Computed values

H2 as a molecular interstitial in an amorphous InGaZnO4 matrix, averaged over sites lining the voids by HSE06 (remark: a learned potential made the glass; not checked against measurements) → minimum energy barrier for one H2 hop to another site at charge 0 0.80 eV
V_O defect in amorphous Al-Sn-Zn oxide, Al/Sn/Zn = 1/2/4, site average by r2SCAN (remark: a learned potential made the glass; not checked against measurements) → lowest vacancy hopping barrier for a single hop in the +2 charge state 0.61 eV
V_O defect in amorphous Ga-Sn-Zn oxide, Ga/Sn/Zn = 1/2/4, site average by HSE06 (relaxed in HSE06) (remark: a learned potential made the glass; not checked against measurements) → lowest vacancy hopping barrier for a single hop in the +2 charge state 0.65 eV
H interstitial in amorphous In-Zn-O (In:Zn = 1:1), mean over 7 sites with 1×In + 1×Zn around each by HSE06 (remark: a learned potential made the glass; not checked against measurements; in r2SCAN it would probably ionise first at some sites; a larger cell would probably lower r2SCAN's barrier at some sites) → easiest single-hop barrier for hydrogen migration among the metal cations, charge state -1 1.03 eV
V_O defect in amorphous In-Sn-Zn oxide, In/Sn/Zn = 1/1/1, averaged over 5 sites whose O site has 1 In and 2 Sn neighbours by HSE06 (remark: a learned potential made the glass; not checked against measurements) → lowest vacancy hopping barrier for a single hop in the +2 charge state 0.47 eV
an O vacancy in amorphous In-Si oxide (In:Si = 5:1), mean over 8 sites with 2 In + 1 Si around the O site by HSE06 (remark: a learned potential made the glass; not checked against measurements) → lowest vacancy hopping barrier for a single hop in the +2 charge state 0.97 eV
O vacancy filled by one H in amorphous In-Ga-Sn oxide, In:Ga:Sn atomic ratio 4:1:1, site average by HSE06 (remark: a learned potential made the glass; not checked against measurements; in r2SCAN it would probably ionise first at some sites) → lowest single-hop barrier from metal-bound H to hydroxyl, charge state +1 1.05 eV, easiest single-hop barrier for hydrogen migration among the metal cations, charge state +1 1.84 eV
Cl_O in amorphous In-Ga-Zn-O (In:Ga:Zn = 4:2:3), site average by HISS (remark: a learned potential made the glass; not checked against measurements; a lower hop is often missed; one hop doesn't show how mobile it is) → minimum migration barrier for a single Cl hop in the +1 charge state 1.59 eV
F interstitial in amorphous Ga-Zn-O (Ga:Zn = 5:1), site average by HSE06 (remark: a learned potential made the glass; not checked against measurements; a lower hop is often missed; one hop doesn't show how mobile it is) → minimum migration barrier for a single F hop in the -1 charge state 0.84 eV
H interstitial in amorphous In-Sc-O (In:Sc = 5:1), site average by HSE06 (relaxed in HSE06) (remark: a learned potential made the glass; not checked against measurements; in r2SCAN it would probably ionise first at some sites) → easiest single-hop barrier for hydrogen migration among the metal cations, charge state -1 0.78 eV
interstitial H in amorphous In-Sn-Zn-O with an In:Sn:Zn atomic ratio of 4:1:1, site average by DD-PBE0 (remark: a learned potential made the glass; not checked against measurements) → Ea,min (single proton hop to another O, q = +1) 0.58 eV